{"compound": "14H-silicon carbide", "method": "GFN1-xTB (tight binding)", "calculated band gap E_g [eV]": 2.19, "measured": "SiC (6H, P63mc): band gap 3.0 eV (300 K)"}
{"compound": "Cd2HgZn3S6", "space_group": "P3m1", "system": "same cell size and shape as Mg2HgZn3S6", "method": "GGA-PBE", "calculated band gap E_g [eV]": 0.96}
{"compound": "zinc-blende gallium nitride", "method": "HSE06@PBE", "calculated band gap E_g [eV]": 3.03, "measured": "band gap 3.23 eV (β, 300 K, direct)"}
{"compound": "Sb2S2Te", "space_group": "I41md", "method": "HSE06@PBE", "calculated band gap E_g [eV]": 1.93}
{"compound": "WSeTe", "system": "atomically thin sheet, under an in-plane biaxial strain of +0.5%", "method": "GGA-PBEsol", "calculated band gap E_g [eV]": 1.44}
{"compound": "La2AlNiO6", "space_group": "P4/mmm", "system": "biaxially strained by +1% in the (001) plane", "method": "GGA-PBEsol", "calculated band gap E_g [eV]": 0.00}
{"compound": "ordered Ga0.5In1.5O3", "space_group": "Pm", "system": "+1% [100] uniaxial strain", "method": "HSE06@PBE", "calculated band gap E_g [eV]": 2.38}
{"compound": "GaY3N4", "space_group": "P3m1", "method": "r²SCAN", "calculated band gap E_g [eV]": 1.09}